First-principles data

Crystal; System; Theory; Remark; Net Mo growth per cycle (300 °C) [atoms/nm²]; Net Mo growth per cycle (400 °C) [atoms/nm²]
thermal ALD of molybdenum films on Mo(110) from MoO2Br2, with HCOOH as the second reactant; doses: 10 Pa for 2 s then 100 Pa for 10 s, with 5 s purges; a mean-field microkinetic model on rev-vdW-DF2 (worse than guessing on published processes); "this model missed its lab check; saturation is unsure, as dense layers rebuild the surface; no growth of Mo, with solid MoO2 favoured; that may be false, as this functional puts deposition too far uphill"; 0.00; 0.00